Computed values

Calculations on cubic SrVO3 in Pm-3m (+4.5% shear strain between [110] and [001]) with MACE-MPA-0 (machine-learned potential) yield a strain energy per atom of 6.579 meV/atom and a shearing stress of 3.875 GPa.

With SevenNet-0 (machine-learned potential), we obtain for elemental rhodium (Rh) in #225 (biaxially strained by +2% in the (110) plane, cell otherwise fixed) a strain energy per atom of 18.50 meV/atom and an avg. in-plane stress (+ = tension) of 9.869 GPa.

Calculations on W6CoPtNi4 in Amm2 (-3% biaxial strain in the (100) plane) with SevenNet-0 (machine-learned potential) yield a strain energy per atom of 30.36 meV/atom and an avg. in-plane stress (+ = tension) of -11.76 GPa.

Calculations on Fe5Si in P-3m1 (-0.5% biaxial strain in the (0001) plane) with DFT (PBEsol) yield a strain energy per atom of 0.953 meV/atom and an avg. in-plane stress (+ = tension) of -2.393 GPa.